A neutral S atom on As's site in bare GaAs(111)A(2×2) slab (1.66 nm² cell) was studied in HSE06-D3(BJ)//r2SCAN+rVV10 (remark: r2SCAN+rVV10 missed its lab check; may include the trapping of the dopant's carrier), where its ΔE_seg from atomic layer 6 to a threefold site of atomic layer 2 (top layer = 1), negative if favourable equals -0.67 eV.